First-principles data

Within r2SCAN+rVV10, monoclinic PtSe₄ (space group P2₁/c, no. 14) (at 600 K) is found to have a median speed (heat carriers along the best direction) of 1.9 km/s and a median lifetime (heat carriers along the best direction) of 11 ps. Within r2SCAN+rVV10, rhombohedral CuO₈Pt₃ (space group R3̄m, no. 166) (at 600 K) is found to have a median speed (heat carriers along the best direction) of 2.7 km/s and a median lifetime (heat carriers along the best direction) of 12 ps. trigonal As₂BaO₆ (space group P3̄1m, no. 162) (at 600 K) was studied in r2SCAN meta-GGA, where its median speed (heat carriers along the worst direction) equals 2.2 km/s and its median lifetime (heat carriers along the worst direction) equals 7.6 ps. monoclinic B₂BaSe₄ (space group Cc, no. 9) (at 300 K) was studied in r2SCAN+rVV10, where its median speed (heat carriers along the best direction) equals 1.4 km/s and its median lifetime (heat carriers along the best direction) equals 3.5 ps. tetragonal BaIn₂Se₄ (space group I422, no. 97) (at 300 K) was studied in r2SCAN+rVV10, where its median speed (heat carriers along the best direction) equals 1.5 km/s and its median lifetime (heat carriers along the best direction) equals 12 ps. Within r2SCAN meta-GGA, stillwellite-type barium borophosphate (at 300 K) is found to have a median speed (heat carriers along the best direction) of 2.6 km/s and a median lifetime (heat carriers along the best direction) of 1.5 ps. 1T-platinum disulfide (at 300 K) was studied in r2SCAN+rVV10, where its median speed (heat carriers along the best direction) equals 2.6 km/s and its median lifetime (heat carriers along the best direction) equals 42 ps. Within r2SCAN meta-GGA, monoclinic O₆PdSe₂ (space group P2₁/c, no. 14) (at 600 K) is found to have a median speed (heat carriers along the best direction) of 2.2 km/s and a median lifetime (heat carriers along the best direction) of 9.9 ps. orthorhombic titanium nitride fluoride (space group Pmmn, no. 59) (at 300 K) was studied in r2SCAN+rVV10, where its median speed (heat carriers along the worst direction) equals 2.6 km/s and its median lifetime (heat carriers along the worst direction) equals 23 ps. 3R-MoSeS (space group R3m) (at 600 K) was studied in r2SCAN+rVV10, where its median speed (heat carriers along the worst direction) equals 1.5 km/s and its median lifetime (heat carriers along the worst direction) equals 55 ps. triclinic tin monosulfide (space group P1̄, no. 2) (at 300 K) was studied in r2SCAN+rVV10, where its median speed (heat carriers along the worst direction) equals 1.2 km/s and its median lifetime (heat carriers along the worst direction) equals 12 ps. Within r2SCAN meta-GGA, KLi2As (space group Pmmn) (at 300 K) is found to have a median speed (heat carriers along the best direction) of 2.1 km/s and a median lifetime (heat carriers along the best direction) of 5.6 ps.